At the DFT (PBEsol) level, Va_Au^0 (site 2 of 2) in MnPd12Au3 (#123) (32 atoms/cell) shows a density of states within about 0.4 eV of the Fermi level of 1.190 states/eV per atom, a spin polarisation near the Fermi level of 3.55 % and a largest spin moment on one atom of 3.975 μB.
According to DFT (PBEsol), AgCu2GaS4 (#42) has a density of states within about 0.4 eV of the Fermi level of 0.585 states/eV per atom.
According to hybrid DFT (HSE06), Pd2AuSi4 (#166) has a density of states within about 0.4 eV of the Fermi level of 0.255 states/eV per atom.
According to DFT (r2SCAN), Va_Sr^0 in SrCa3Zn2 (#99) (24 atoms/cell) has a density of states within about 0.4 eV of the Fermi level of 0.835 states/eV per atom.
According to DFT (PBEsol), W_Cr in Ti2CrPt9 (#123) (1 out of 4) has a density of states within about 0.4 eV of the Fermi level of 0.665 states/eV per atom, a spin polarisation near the Fermi level of 38.74 % and a largest spin moment on one atom of 3.304 μB.
According to hybrid DFT (HSE06), Y_Sc (15-fold site) in Sc5Si3 (#193) (1 out of 30) has a density of states within about 0.4 eV of the Fermi level of 0.433 states/eV per atom.
At the DFT (r2SCAN) level, Ta_Ti in Ti4Co7Ge6 (#229) (1 out of 8) shows a density of states within about 0.4 eV of the Fermi level of 0.775 states/eV per atom.
At the DFT (PBEsol) level, Ge_C in Zr4CN3 (#123) (1 out of 4) shows a density of states within about 0.4 eV of the Fermi level of 0.308 states/eV per atom.
At the r²SCAN+D4 level, Sr2Ag5Ga3 (#115) shows a density of states within about 0.4 eV of the Fermi level of 0.319 states/eV per atom.
According to DFT (PBEsol), Si_Al (3-fold site) in Ga2AlN2As (#156) (1 out of 6) has a density of states within about 0.4 eV of the Fermi level of 0.222 states/eV per atom.
According to AM05, L12 FePd3 (Pm-3m) has a density of states within about 0.4 eV of the Fermi level of 1.123 states/eV per atom, a spin polarisation near the Fermi level of -53.54 % and a largest spin moment on one atom of 3.246 μB. As measured, it has an ordered moment of 2.73 μB (AuCu3 type, for Fe, literature value, atomic order possibly incomplete).
According to BEEF-vdW, Co_Zn in AgZn2Ga (#123) (1 out of 16) (remark: doubtful: the k-mesh, or the interpolation on it, may be too coarse) has a density of states within about 0.4 eV of the Fermi level of 0.276 states/eV per atom.
According to DFT (LDA), BaPt4B4 (#87) has a density of states within about 0.4 eV of the Fermi level of 0.235 states/eV per atom.
At the HLE17 level, a neutral N interstitial in PdCu4Sb (F-43m) (24-atom cell) shows a density of states within about 0.4 eV of the Fermi level of 0.286 states/eV per atom.
At the r²SCAN+rVV10 level, Ni_Ag in hcp silver (#194) (1 out of 36) shows a density of states within about 0.4 eV of the Fermi level of 0.323 states/eV per atom.
According to DFT (r2SCAN), Pd_Pt in Pt2In3 (#164) (1 out of 18) has a density of states within about 0.4 eV of the Fermi level of 0.219 states/eV per atom.